Within PBEsol, lutetium iridium silicide (LuIr<sub>2</sub>Si<sub>2</sub>) [I4/mmm, tetragonal] (in the LaIr<sub>2</sub>Si<sub>2</sub> lattice) is found to have a mean nearest-neighbour (NN) spacing of 2.576 Å and a mean distance between the lutetium site and the 16 closest atoms of 3.223 Å.